VBa2O4 (space group I4/mmm) by DFT-r2SCAN => maximum site-projected spin moment 0.847 Bohr magnetons
Pb5SSe3Te (space group I4mm), neutral lead-site vacancy (next to 5 Se and 1 Te), 30-atom cell by DFT-HSE06 => calculated maximum gap around the Fermi energy 0.879 eV, calculated electronic gap between occupied and empty levels 0.000 eV
NbTiHfSi6 (space group Cm), neutral silicon-site vacancy (next to 1 Nb, 5 Si and 4 Ti), 36-atom cell, from the pure elements by DFT (LDA) (remark: doubtful: it includes the strain energy of another functional's geometry) => energy of formation 2.6 eV
La4Zn3Si5 (space group P-6m2), Ga substituting for Zn (site 1 of 2), 1 in 9 by DFT-PBEsol => density of states within about 0.4 eV of the Fermi energy 0.444 states/eV per atom
CrHf2B6(10-10) slab (space group P6/mmm), 9.2 Å film by DFT-PBEsol => spin polarisation near the Fermi level 9.53 %
Au2SiTe4, (101) thin film, about 10 Å thick (on the ordered crystal's own axes), with S for the outermost Te by MVS => calculated VBM–CBM gap 0.0 eV
ScTbGe (space group I4/mmm) by DFT-r2SCAN => density of states within about 0.2 eV of the Fermi energy 1.428 states/eV per atom, spin polarisation near the Fermi level -48.01 %, maximum site-projected spin moment 6.230 Bohr magnetons
RbSbS2(001) slab (space group P-1), 11.5 Å film by r2SCAN+SOC (remark: doubtful: it includes the strain energy of another functional's geometry) => specific surface energy 0.1 J/m2
TaZrSi (space group P-62m) by PET-OMAD-S (machine-learned potential) => atomic volume 18 Å^3/atom
Fr2Se3 (space group Cc), neutral Fr vacancy (7-fold site), 30-atom cell by r2SCAN+D4 => M_tot per cell 1 Bohr magnetons, maximum site-projected spin moment 0.116 Bohr magnetons
Ir2LaGeP(100) slab (space group P4/nmm), 8.3 Å film by PET-OMat-S (machine-learned potential) => specific surface energy 1.0 J/m2
RhRb2Cs2O4 (space group Cm) by DFT-HSE06 => Cs–neighbour distance averaged over the 4 closest atoms 2.946 Å, Rb–neighbour distance averaged over the 4 closest atoms 2.891 Å
AuF2 (space group Cmce), 2D form, 1 layer by SOGGA => density of states within about 0.2 eV of the Fermi energy 0.650 states/eV per atom
KLa2TaO6 (space group R3), W substituting for Ta, 1 in 4 by DFT-r2SCAN => ΔE_sub 3.6 eV
NiCs2BrCl5 (space group I4mm) by PET-OMat-S (machine-learned potential) => incompressibility 11 GPa
Y8CP3S4 (space group R-3m), La substituting for Y (next to 1 C, 2 P and 3 S), 1 in 16 by DFT-PBEsol => density of states within about 0.4 eV of the Fermi energy 0.269 states/eV per atom
Hg2SSe (space group I-42d), bismuth-for-selenium substitution, 1 in 10 by PBEsol+D3 (remark: doubtful: it includes the strain energy of another functional's geometry) => ΔE_sub 1.7 eV
Au4Ba3 (space group Immm) by DFT-PBEsol => density of states within about 0.2 eV of the Fermi energy 0.591 states/eV per atom, polycrystalline shear modulus in the Voigt-Reuss-Hill approximation 15.51 GPa, isotropic Young's modulus in the Voigt–Reuss–Hill (VRH) scheme 41.24 GPa, polycrystalline Poisson's ratio ν (Hill average) 0.330, aggregate compressional wave velocity V_P 2.545 km/s, polycrystalline transverse sound velocity 1.283 km/s
Nb6Ta2AsP7 (space group Amm2), neutral phosphorus self-interstitial, 32-atom cell by DFT-HSE06 => calculated electronic gap between occupied and empty levels 0.000 eV
K2HOCl(100) slab (space group P21/m), 12.1 Å film by PBEsol+D3(BJ) => E_vac − E_VBM 4.5 eV
InZn2AgSc4 (space group R-3m), gallium-for-zinc substitution, 1 in 8 by DFT-PBEsol => ΔE_sub -0.5 eV
Pt2SrSi (space group P3212) by DFT-r2SCAN => density of states within about 0.4 eV of the Fermi energy 0.357 states/eV per atom
V2Nb4C3, (10-10) thin film, about 9 Å thick ({11-20} on the underlying hexagonal axes), with Ta for the outermost Nb by HISS (remark: doubtful) => E_vac − E_F 3.3 eV
ZnCu2Au(110) slab (space group Pmm2), 4.3 Å film by DFT-PBEsol (remark: doubtful) => density of states within about 0.2 eV of the Fermi energy 0.353 states/eV per atom